Computed values

With r²SCAN + spin-orbit coupling, we obtain for holes in Ca2Bi2Se5 [P-3m1] (remark: The undoped crystal's own electrons and holes change the coefficient by 10 μV/K or more up to 10¹⁸ per cm³ at 600 K and up to 10¹⁹ at 900 K, and the second set's often at heavier doping and lower temperature too. Those values, of which some even have their sign reversed, hang on the gap, and on giving electrons and holes the same relaxation time. r2SCAN usually makes a gap too narrow. HSE06 gives these bands a gap of 0.72 eV) a S at carrier concentration 1e+18 cm⁻³ and T = 900 K of -11 μV/K. With r²SCAN + spin-orbit coupling, we obtain for Zr2MnFe [P4/mmm] an orbital moment μ_L of Zr for spins parallel to the c axis of -0.025 μB, an orbital moment μ_L of Mn for spins parallel to the c axis of -0.008 μB, an orbital moment μ_L of Fe for spins parallel to the c axis of 0.043 μB, a Zr orbital moment for magnetization along the a axis of -0.023 μB, a Mn orbital moment for magnetization along the a axis of -0.003 μB and a Fe orbital moment for magnetization along the a axis of 0.040 μB. With r²SCAN + spin-orbit coupling, we obtain for holes in Li2AgSn2 [I41/amd] (remark: The undoped crystal's own electrons and holes change the coefficient by 10 μV/K or more up to 10²¹ per cm³ at 300 K, up to 10²¹ at 600 K and up to 10²¹ at 900 K, and the second set's often at heavier doping and lower temperature too. Those values hang on the overlap, and on giving electrons and holes the same relaxation time. r2SCAN can close a real gap) a S at carrier concentration 1e+18 cm⁻³ and T = 300 K of 6 μV/K and a S at carrier concentration 1e+19 cm⁻³ and T = 300 K of 6 μV/K. With r²SCAN, we obtain for recoil-free γ-ray resonance absorption by gold-197 in SrAuIn4 [Pmma] a quadrupole splitting (QS) at the Au site of 1.96 mm/s, an EFG V_zz (Au) of 17.5 ×10²¹ V/m² and an EFG asymmetry parameter η at the Au site of 0.59. With r²SCAN, we obtain for recoil-free γ-ray resonance absorption by iridium-193 in Mn2IrS4 [P4_122] a quadrupole splitting (QS) at the Ir site of -0.97 mm/s, an EFG V_zz (Ir) of -6.11 ×10²¹ V/m² and an EFG asymmetry parameter η at the Ir site of 0.39. Calculations on Rb2AgCrS4 [Fddd] with r²SCAN+rVV10 shifted to the HSE06 gap yield a direct absorption onset at α = 10 μm⁻¹ of 2.35 eV. Calculations on Mn3Pt [Pmmn] with r²SCAN yield an EFG V_zz (Pt) of 5.74 ×10²¹ V/m² and an EFG asymmetry parameter η at the Pt site of 0.83. With r²SCAN with HSE06 band edges, we obtain for a tin self-interstitial in rutile tin dioxide (in the growth environment that most promotes this defect) (remark: further charges may be stable) a formation energy ΔE_f with the Fermi level at the center of the bandgap of 0.52 eV. Calculations on P42/nmc ZrO2(001) on P-43m Cu3TaSe4(100) with r²SCAN+rVV10 yield an interfacial work of separation of 0.34 J/m² and an interface dipole potential step ΔV of -1.11 eV. With r²SCAN+rVV10, we obtain for CsAuSe2 [P4/mbm] an EFG V_zz (Au) of 20.2 ×10²¹ V/m² and an EFG asymmetry parameter η at the Au site of 0.49. With r²SCAN, we obtain for BaAu2Zn2In [P-3m1] an EFG V_zz (Au) of 14.3 ×10²¹ V/m² and an EFG asymmetry parameter η at the Au site of 0.00. Calculations on Pnnm In4Se3(010) on Pnma LaAsTe(001) with r²SCAN+rVV10 with HSE06 band edges (remark: this method missed its lab check) yield a valence band offset ΔE_v (positive if lower in LaAsTe) of 0.02 eV.